First-principles data

the reaction Al(C2H5)Br2* → Al(C2H5)Br* + Br* on Al-terminated D023-ZrAl3(110) | rev-vdW-DF2 | Al-Br distance in the transition state (breaking bond): 3.05 Å | magnitude of the transition state's imaginary frequency (rigid slab): 40 cm-1 | net Bader charge on the adsorbate in the transition state: -1.17 e | zero-point correction to the forward barrier: -0.01 eV